Compound; Case; Method; Remark; Initial-state ΔBE(O 1s) vs. the O mean in the defect-free film [eV]; Change in the atom's initial-state O 1s binding energy on introducing the defect [eV]
amorphous In₂O₃; "O atom (bonded to 4 In; 2.87 Å from the defect) at interstitial H (charge -1; as H on metal; nearest metals In at 2.1 Å, In at 2.2 Å, In at 2.4 Å, In at 2.5 Å and In at 3.2 Å)"; DFT-r2SCAN; "not checked against measurements; a learned potential made the glass; usually not the lowest form at this charge; includes a lasting rearrangement of the glass; without the cell's charged background, about 0.2 eV higher per unit of positive charge; with the core hole its sign may differ"; -0.06; 0.11
indium gallium oxide (amorphous, 2 In per 1 Ga); "O atom (bonded to 4 In; 3.87 Å from the defect) at an O vacancy (charge +2; the missing O was bonded to 4 In; nearest metals In at 2.3 Å, In at 2.4 Å, In at 2.5 Å, In at 2.8 Å and In at 3.0 Å)"; DFT-r2SCAN; "not checked against measurements; a learned potential made the glass; without the cell's charged background, about 0.2 eV higher per unit of positive charge; with the core hole its sign may differ"; 0.28; 0.05
amorphous indium gallium zinc oxide with an atomic ratio of In:Ga:Zn = 3:2:1; "O atom (bonded to 2 In and 2 Ga; 2.68 Å from the defect) at an O vacancy holding one H (charge +1; as H on metal; the missing O was bonded to 1 In, 2 Ga and 1 Zn; nearest metals Ga at 1.9 Å, In at 2.4 Å, Zn at 2.5 Å, Ga at 2.6 Å and Ga at 3.5 Å)"; DFT-r2SCAN; "not checked against measurements; a learned potential made the glass; without the cell's charged background, about 0.2 eV higher per unit of positive charge; with the core hole its sign may differ"; 0.50; -0.03
amorphous indium gallium zinc oxide with an atomic ratio of In:Ga:Zn = 1:3:6; "O atom (bonded to 1 In, 1 Ga and 2 Zn; 3.94 Å from the defect) at interstitial H (charge -1; as H on metal; nearest metals Zn at 1.7 Å, Zn at 1.7 Å, Zn at 3.1 Å, Zn at 3.1 Å and Zn at 3.3 Å)"; DFT-r2SCAN; "not checked against measurements; a learned potential made the glass; usually not the lowest form at this charge; without the cell's charged background, about 0.2 eV higher per unit of positive charge; with the core hole its sign may differ"; 0.12; 0.01
indium gallium oxide (amorphous, 1 In per 2 Ga); "O atom (bonded to 2 In and 1 Ga; 3.88 Å from the defect) at interstitial H (charge +1; as a hydroxyl; nearest metals Ga at 2.5 Å, In at 2.9 Å, In at 2.9 Å, Ga at 3.0 Å and Ga at 3.2 Å)"; DFT-r2SCAN; "not checked against measurements; a learned potential made the glass; the structure isn't a minimum in HSE06; without the cell's charged background, about 0.2 eV higher per unit of positive charge; with the core hole its sign may differ"; -0.08; 0.04
gallium zinc oxide (amorphous, 5 Ga per 1 Zn); "O atom (bonded to 3 Ga; 3.53 Å from the defect) (the higher in shift of 2 such) at interstitial H (charge -1; as a hydroxyl; nearest metals Ga at 2.4 Å, Ga at 2.6 Å, Ga at 2.7 Å, Zn at 3.0 Å and Ga at 3.2 Å)"; DFT-r2SCAN; "not checked against measurements; a learned potential made the glass; metals trap two of the electrons; without the cell's charged background, about 0.2 eV higher per unit of positive charge; with the core hole its sign may differ"; -0.23; -0.13
gallium zinc oxide (amorphous, 1 Ga per 2 Zn); "O atom (bonded to 1 Ga and 3 Zn; 3.33 Å from the defect) at interstitial H (charge +1; as a hydroxyl; nearest metals Ga at 2.2 Å, Ga at 2.4 Å, Zn at 2.5 Å, Zn at 2.7 Å and Zn at 2.9 Å)"; DFT-r2SCAN; "not checked against measurements; a learned potential made the glass; without the cell's charged background, about 0.2 eV higher per unit of positive charge; with the core hole its sign may differ"; 0.57; 0.28
indium zinc oxide (amorphous, 1 In per 2 Zn); "O atom (bonded to 4 Zn; 2.91 Å from the defect) at an O vacancy holding two H (charge 0; as two H on metals; the missing O was bonded to 1 In and 3 Zn; nearest metals Zn at 1.8 Å, In at 1.8 Å, Zn at 2.2 Å, Zn at 2.7 Å and In at 3.2 Å)"; DFT-r2SCAN; "not checked against measurements; a learned potential made the glass; with the core hole its sign may differ"; -0.09; -0.28
InGaZnO₄ (amorphous, quench rate = 3 K/ps); "O atom (bonded to 1 In, 1 Ga and 2 Zn; 2.79 Å from the defect) at an O vacancy holding one H (charge -1; as H on metal; the missing O was bonded to 1 In, 1 Ga and 1 Zn; nearest metals Zn at 1.7 Å, In at 2.0 Å, Ga at 2.6 Å, Ga at 3.4 Å and Ga at 3.6 Å)"; DFT-r2SCAN; "not checked against measurements; a learned potential made the glass; metals trap two of the electrons, and in HSE06 such forms are almost never as stable as charge +1; without the cell's charged background, about 0.2 eV higher per unit of positive charge; with the core hole its sign may differ"; 0.42; -0.04
amorphous indium gallium zinc oxide with an atomic ratio of In:Ga:Zn = 3:1:1; "O atom (bonded to 3 In; 3.46 Å from the defect) at an O vacancy (charge +2; the missing O was bonded to 3 In and 1 Zn; nearest metals In at 2.5 Å, In at 2.6 Å, Zn at 2.7 Å, In at 2.9 Å and In at 3.4 Å)"; DFT-r2SCAN; "not checked against measurements; a learned potential made the glass; without the cell's charged background, about 0.2 eV higher per unit of positive charge; with the core hole its sign may differ"; -0.51; 0.07
amorphous Ga-Zn oxide (Ga:Zn = 2:1); "O atom (bonded to 2 Ga and 1 Zn; 3.54 Å from the defect) at interstitial H (charge +1; as a hydroxyl; nearest metals Ga at 2.4 Å, Zn at 2.5 Å, Zn at 2.6 Å, Ga at 2.7 Å and Ga at 3.0 Å)"; DFT-r2SCAN; "not checked against measurements; a learned potential made the glass; includes a lasting rearrangement of the glass; without the cell's charged background, about 0.2 eV higher per unit of positive charge; with the core hole its sign may differ"; -0.90; -0.80
amorphous indium gallium zinc oxide with an atomic ratio of In:Ga:Zn = 2:1:2; "O atom (bonded to 2 In and 1 Ga; 2.74 Å from the defect) at an O vacancy with one H 3.5 Å away (charge -1; as H on metal; the missing O was bonded to 1 In, 1 Ga and 1 Zn; the metals nearest to the vacant site are Zn at 1.7 Å, In at 1.9 Å, In at 2.4 Å, Zn at 3.3 Å and In at 3.4 Å)"; DFT-r2SCAN; "not checked against measurements; a learned potential made the glass; it may ionize in a larger cell; metals trap two of the electrons, and in HSE06 such forms are almost never as stable as charge +1; without the cell's charged background, about 0.2 eV higher per unit of positive charge; with the core hole its sign may differ"; -0.08; -0.06
amorphous In-Ga-Zn oxide (In:Ga:Zn = 5:1:3); "O atom (bonded to 1 Ga and 2 Zn; to 1 Ga and 3 Zn without the defect; 3.13 Å from the defect) at interstitial H (charge -1; as H on metal; nearest metals In at 1.8 Å, In at 1.9 Å, Zn at 2.8 Å, Ga at 2.9 Å and Zn at 3.2 Å)"; DFT-r2SCAN; "not checked against measurements; a learned potential made the glass; usually not the lowest form at this charge; without the cell's charged background, about 0.2 eV higher per unit of positive charge; with the core hole its sign may differ"; 0.14; -0.20
indium zinc oxide (amorphous, 1 In per 3 Zn); "O atom (bonded to 4 Zn; 3.65 Å from the defect) at an O vacancy holding one H (charge +1; as H on metal; the missing O was bonded to 1 In and 3 Zn; nearest metals In at 1.8 Å, Zn at 2.1 Å, Zn at 2.2 Å, Zn at 2.2 Å and In at 3.3 Å)"; DFT-r2SCAN; "not checked against measurements; a learned potential made the glass; without the cell's charged background, about 0.2 eV higher per unit of positive charge; with the core hole its sign may differ"; 0.10; 0.07
indium gallium oxide (amorphous, 3 In per 1 Ga); "O atom (bonded to 4 In; 2.40 Å from the defect) at an O vacancy holding two H (charge 0; as two H on metals; the missing O was bonded to 3 In and 1 Ga; nearest metals In at 2.1 Å, Ga at 2.2 Å, In at 2.3 Å, In at 2.4 Å and In at 3.3 Å)"; DFT-r2SCAN; "not checked against measurements; a learned potential made the glass; with the core hole its sign may differ"; -0.55; -0.21
amorphous Ga₂O₃; "O atom (bonded to 3 Ga; 3.56 Å from the defect) at interstitial H (charge +1; as a hydroxyl; nearest metals Ga at 2.4 Å, Ga at 2.4 Å, Ga at 2.6 Å, Ga at 2.7 Å and Ga at 3.4 Å)"; DFT-r2SCAN; "not checked against measurements; a learned potential made the glass; without the cell's charged background, about 0.2 eV higher per unit of positive charge; with the core hole its sign may differ"; -0.44; 0.29
indium gallium oxide (amorphous, 1 In per 5 Ga); "O atom (bonded to 1 In and 3 Ga; 2.81 Å from the defect) at an O vacancy with one H 2.2 Å away (charge -1; as H on metal; the missing O was bonded to 3 Ga; the metals nearest to the vacant site are Ga at 1.5 Å, Ga at 1.6 Å, Ga at 2.2 Å, In at 3.2 Å and Ga at 3.4 Å)"; DFT-r2SCAN; "not checked against measurements; a learned potential made the glass; metals trap two of the electrons, and in HSE06 such forms are almost never as stable as charge +1; without the cell's charged background, about 0.2 eV higher per unit of positive charge; with the core hole its sign may differ"; 0.09; -0.09
amorphous indium gallium zinc oxide with an atomic ratio of In:Ga:Zn = 2:1:3; "O atom (bonded to 2 In and 2 Zn; 3.07 Å from the defect) at an O vacancy (charge 0; the missing O was bonded to 1 Ga and 3 Zn; nearest metals Ga at 1.6 Å, Zn at 1.7 Å, Zn at 1.9 Å, Zn at 2.4 Å and Zn at 3.4 Å)"; DFT-r2SCAN; "not checked against measurements; a learned potential made the glass; with the core hole its sign may differ"; -0.30; 0.04
amorphous indium gallium zinc oxide with an atomic ratio of In:Ga:Zn = 4:2:3; "O atom (bonded to 2 In, 1 Ga and 1 Zn; 3.19 Å from the defect) at an O vacancy (charge 0; the missing O was bonded to 1 In, 1 Ga and 1 Zn; nearest metals Ga at 1.7 Å, Zn at 1.9 Å, In at 2.4 Å, Zn at 3.0 Å and Zn at 3.5 Å)"; DFT-r2SCAN; "not checked against measurements; a learned potential made the glass; with the core hole its sign may differ"; 0.43; 0.16
indium gallium oxide (amorphous, 1 In per 1 Ga); "O atom (bonded to 3 In and 1 Ga; 2.92 Å from the defect) at interstitial H (charge -1; as H on metal; nearest metals Ga at 1.8 Å, In at 2.1 Å, In at 2.3 Å, In at 3.0 Å and Ga at 3.3 Å)"; DFT-r2SCAN; "not checked against measurements; a learned potential made the glass; usually not the lowest form at this charge; without the cell's charged background, about 0.2 eV higher per unit of positive charge; with the core hole its sign may differ"; -0.10; 0.15
gallium zinc oxide (amorphous, 1 Ga per 1 Zn); "O atom (bonded to 2 Ga and 1 Zn; 3.69 Å from the defect) at an O vacancy (charge +2; the missing O was bonded to 2 Ga and 1 Zn; nearest metals Ga at 2.0 Å, Ga at 2.1 Å, Zn at 2.5 Å, Ga at 3.3 Å and Ga at 3.4 Å)"; DFT-r2SCAN; "not checked against measurements; a learned potential made the glass; without the cell's charged background, about 0.2 eV higher per unit of positive charge; with the core hole its sign may differ"; 0.17; 0.13
gallium zinc oxide (amorphous, 1 Ga per 5 Zn); "O atom (bonded to 4 Zn; 3.02 Å from the defect) at an O vacancy (charge 0; the missing O was bonded to 1 Ga and 2 Zn; nearest metals Ga at 1.5 Å, Zn at 1.5 Å, Zn at 2.2 Å, Zn at 3.2 Å and Zn at 3.6 Å)"; DFT-r2SCAN; "not checked against measurements; a learned potential made the glass; with the core hole its sign may differ"; 0.08; 0.33
amorphous indium gallium zinc oxide with an atomic ratio of In:Ga:Zn = 1:4:1; "O atom (bonded to 2 Ga and 1 Zn; 3.82 Å from the defect) at an O vacancy (charge +2; the missing O was bonded to 2 Ga and 1 Zn; nearest metals Ga at 2.1 Å, Ga at 2.4 Å, Ga at 2.8 Å, Ga at 3.0 Å and Zn at 3.2 Å)"; DFT-r2SCAN; "not checked against measurements; a learned potential made the glass; without the cell's charged background, about 0.2 eV higher per unit of positive charge; with the core hole its sign may differ"; 0.14; 0.05
amorphous indium gallium zinc oxide with an atomic ratio of In:Ga:Zn = 1:2:1; "O atom (bonded to 1 In, 1 Ga and 1 Zn; 3.50 Å from the defect) at an O vacancy with one H 3.5 Å away (charge -1; as H on metal; the missing O was bonded to 1 In and 2 Ga; the metals nearest to the vacant site are In at 1.5 Å, Ga at 1.7 Å, In at 2.6 Å, Ga at 2.9 Å and Ga at 3.2 Å)"; DFT-r2SCAN; "not checked against measurements; a learned potential made the glass; metals trap two of the electrons, and in HSE06 such forms are almost never as stable as charge +1; without the cell's charged background, about 0.2 eV higher per unit of positive charge; with the core hole its sign may differ"; -0.33; -0.31